crystal  symmetry  system  functional  maximum PM-phase persistent d-shell moment [μ_B]  max. instantaneous d moment [μ_B]  quasiparticle mass renormalisation
orthorhombic Co2NiRu3  Amm2, #38  +1.5% biaxial strain in the (100) plane  PBEsol+DMFT  0.650  1.621  1.688
trigonal N3NbTaV  P3m1, #156  +1.5% biaxial strain in the (0001) plane  PBEsol+DMFT  0.097  1.693  1.146
Mn3Si  Pm-3n  -  PBEsol+DMFT  0.723  2.072  1.833
hexagonal CoP2W  P6_3/mmc, #194  -  PBEsol+DMFT  0.079  1.313  1.148